Simulation summary

RPBE//rev-vdW-DF2 predicts that the reaction Ir(acac)2* + O* → Ir(acac)* + CH3C(O)2CHC(CH3)O* on Ir(211) (acac: acetylacetonate) (remark: the barrier may be far too high, as the path may not begin at the reactant's lowest pose) has an activation energy relative to the separately adsorbed reactants of 2.63 eV.
rev-vdW-DF2 predicts that the reaction Mo((CH3)3CN)2(N(CH3)2)2* + O* → Mo(CH3C(CH2)(CH3)N)((CH3)3CN)(N(CH3)2)2* + OH* on Mo(110) precovered with 9.1 O per nm² (periodic surface cell of 1.75 square nanometres) (remark: this method missed its lab check on clean surfaces' barriers; the layer rearranges into a higher form than its reference, and a lower one may exist) has an activation energy relative to the separately adsorbed reactants of 1.74 eV.
optB88-vdW//rev-vdW-DF2 predicts that the reaction Rh(acac)2* + H* → Rh(acac)* + Hacac* on Rh(211) (Hacac: acetylacetone (enol), acac: acetylacetonate) (remark: the same calculation in rev-vdW-DF2 missed its lab check; only an estimate, as no saddle converged) has an activation energy relative to the separately adsorbed reactants of 1.71 eV.
RPBE//rev-vdW-DF2 predicts that cyclo[C(CC)CHCHC(CH2)CHCH](ads) + O(ads) → cyclo[C(CC)CHCHC(CH)CHCH](ads) + OH(ads) on Ru(0001) has an activation energy relative to the separately adsorbed reactants of 1.64 eV.
rev-vdW-DF2 gives the CH3N(C)CH2CH(CH3)O* + O* → CH3N(C)CH2CH(CH2)O* + OH* step on the (111) surface of Ni (remark: this method missed its lab check) an activation energy relative to the separately adsorbed reactants of 1.90 eV.
RPBE//rev-vdW-DF2 gives the CH3C(CH2)NC(CH3)NC(CH2)CH2* + O* → CH3C(CH)NC(CH3)NC(CH2)CH2* + OH* step on the (111) surface of Cu an activation energy relative to the separately adsorbed reactants of 0.72 eV.